| Compound | Space group | Case | Theory | Remark | Result |
|---|---|---|---|---|---|
| amorphous Ta36Ti24N40 (a-Ta36Ti24N40) | - | quenched from the melt | r2SCAN on PBEsol geometries | one sample is partly crystalline; a learned potential made the glass | density of states at the Fermi level 0.42 states/(eV atom) |
| Cu | Fm-3m | randomly placed Ir atoms on Cu sites, 2.9 per 100 lattice sites | r2SCAN on PBEsol geometries | - | density of states at the Fermi level 0.30 states/(eV atom) |
| calcium monosilicide | Cmcm, No. 63 | chemical (antisite) disorder, long-range order parameter S = 0.75, with 1 fully ordered and 0 fully disordered | DFT-PBEsol | the lattice partly rebuilt itself on relaxing; a cell changed shape, which a film might not allow | density of states at the Fermi level 0.38 states/(eV atom); energy above the perfect crystal 0.197 eV/atom |
| rhenium | P63/mmc, No. 194 | freestanding [0001]-oriented nanowire, 1.25 nm in diameter,, 37 atoms per unit cell | PBEsol on rescaled r2SCAN geometries | - | density of states at the Fermi level 1.00 states/(eV atom) |
| Ru | P63/mmc | randomly placed Ti atoms on Ru sites, 12.0 per 100 lattice sites | r2SCAN on PBEsol geometries | - | density of states at the Fermi level 0.82 states/(eV atom) |
| TaC | Fm-3m | free-standing 0.76 nm diameter [100] nanowire, 18 atoms per repeat, as Ta9C9 | PBEsol + non-self-consistent spin-orbit coupling on rescaled r2SCAN geometries | - | density of states at the Fermi level 0.267 states/(eV atom) |
| aluminium | Fm-3m, No. 225 | tungsten atoms randomly occupying aluminum lattice sites, N_defects/N_sites = 2.9/100 | LDA on PBEsol geometries | - | density of states at the Fermi level 0.40 states/(eV atom) |
| amorphous Nb3Al | - | melt-quenched | r2SCAN on PBEsol geometries | not fully relaxed; a learned potential made the glass | density of states at the Fermi level 0.79 states/(eV atom); energy above the Pm-3n crystal 0.205 eV/atom |